[r2SCAN+rVV10] amorphous aluminum hafnium oxynitride (Al0.56Hf0.44O1.594N0.084) (remark: a learned potential made the glass): density = 6.485 g cm⁻³, Young's modulus of elasticity = 156.450 GPa, mean coordination of the cations = 5.348, mean bond length = 1.968 Å, formation energy relative to the pure elements = -3.336 eV per atom
[r2SCAN+rVV10] amorphous indium zinc oxide (Zn/(In+Zn) = 0.18) (remark: a learned potential made the glass): density = 6.707 g cm⁻³, Young's modulus of elasticity = 105.234 GPa, mean coordination of the cations = 5.382, mean bond length = 2.139 Å, formation energy relative to the pure elements = -1.731 eV per atom
[r2SCAN+rVV10] a-Bi0.61Zr0.31Ba0.08O1.61 (remark: a learned potential made the glass): density = 7.126 g cm⁻³, Young's modulus of elasticity = 55.144 GPa, mean coordination of the cations = 5.496, mean bond length = 2.272 Å, formation energy relative to the pure elements = -2.231 eV per atom
[a learned potential] amorphous silicon scandium titanium oxynitride (Si0.83Sc0.09Ti0.08O1.702N0.168): density = 2.430 g cm⁻³, total atomic number density = 69.107 atoms/nm³, average cation CN = 4.133
[r2SCAN+rVV10] a-Ta0.58Ti0.42O2.29 (remark: a learned potential made the glass): density = 6.353 g cm⁻³, Young's modulus of elasticity = 96.728 GPa, mean coordination of the cations = 5.618, mean bond length = 1.942 Å, formation energy relative to the pure elements = -3.117 eV per atom
[r2SCAN+rVV10] a-Te0.4Si0.37Ge0.23 (remark: a learned potential made the glass): density = 4.44 g cm⁻³
[r2SCAN+rVV10] amorphous Al74Si19B7 oxynitride with 44% N (remark: a learned potential made the glass): density = 3.000 g cm⁻³, Young's modulus of elasticity = 176.372 GPa, mean coordination of the cations = 4.118, mean bond length = 1.795 Å, formation energy relative to the pure elements = -2.239 eV per atom
[r2SCAN+rVV10] amorphous Al53Y39Si8 oxide (remark: a learned potential made the glass): density = 3.961 g cm⁻³, Young's modulus of elasticity = 118.197 GPa, mean coordination of the cations = 5.285, mean bond length = 2.041 Å, formation energy relative to the pure elements = -3.457 eV per atom
[r2SCAN+rVV10] a-Ta0.58Ge0.31Al0.11O2.23 (remark: a learned potential made the glass): density = 6.21 g cm⁻³
[a learned potential] amorphous silicon yttrium oxynitride (Si0.66Y0.34O1.377N0.302): density = 3.472 g cm⁻³, total atomic number density = 74.623 atoms/nm³, average cation CN = 4.865
[DFT-r2SCAN] tungsten-boron amorphous alloy (70 at.% W and 30 at.% B) (remark: a learned potential made the glass): density = 16.6 g cm⁻³
[r2SCAN+rVV10] a-Al0.8Mg0.14Sr0.06Ox (remark: a learned potential made the glass): density = 3.20 g cm⁻³
[r2SCAN+rVV10] amorphous Si80Ca20 oxynitride with 52% N (remark: a learned potential made the glass): density = 2.84 g cm⁻³
[r2SCAN+rVV10] amorphous Si86Zr14 oxynitride with 66% N (remark: a learned potential made the glass): density = 3.32 g cm⁻³
[r2SCAN+rVV10] a-S0.3Se0.28Ge0.27Te0.15 (remark: a learned potential made the glass): density = 3.820 g cm⁻³, Young's modulus of elasticity = 15.517 GPa, average number of nearest neighbors per atom = 2.540, mean bond length = 2.357 Å, formation energy relative to the pure elements = -0.186 eV per atom
[DFT-r2SCAN] a-W0.77N0.18Si0.05 (remark: a learned potential made the glass; some cells are partly ordered): density = 16.6 g cm⁻³
[r2SCAN+rVV10] a-Te0.53Si0.25Ge0.22 (remark: a learned potential made the glass): density = 4.72 g cm⁻³
[r2SCAN+rVV10] a-Ga0.29In0.29Si0.29Zn0.13O1.58 (remark: a learned potential made the glass): density = 4.87 g cm⁻³
[a learned potential] amorphous silicon aluminum titanium oxynitride (Si0.46Al0.44Ti0.1O1.273N0.338): density = 2.758 g cm⁻³, total atomic number density = 79.312 atoms/nm³, average cation CN = 4.226
[r2SCAN+rVV10] a-Zn0.66Ga0.34O1.17 (remark: a learned potential made the glass): density = 5.33 g cm⁻³
[r2SCAN+rVV10] a-In0.81Zr0.12Ga0.07Ox (remark: a learned potential made the glass): density = 6.567 g cm⁻³, Young's modulus of elasticity = 102.801 GPa, mean coordination of the cations = 5.578, mean bond length = 2.134 Å, formation energy relative to the pure elements = -2.042 eV per atom
[r2SCAN+rVV10] a-Ge0.46Se0.27Si0.17Te0.1 (remark: a learned potential made the glass): density = 4.56 g cm⁻³
[r2SCAN+rVV10] a-Se0.58Ga0.24Sb0.18 (remark: a learned potential made the glass): density = 4.95 g cm⁻³
[r2SCAN+rVV10] amorphous indium zinc oxide (Zn/(In+Zn) = 0.29) (remark: a learned potential made the glass): density = 6.618 g cm⁻³, Young's modulus of elasticity = 104.067 GPa, mean coordination of the cations = 5.245, mean bond length = 2.119 Å, formation energy relative to the pure elements = -1.717 eV per atom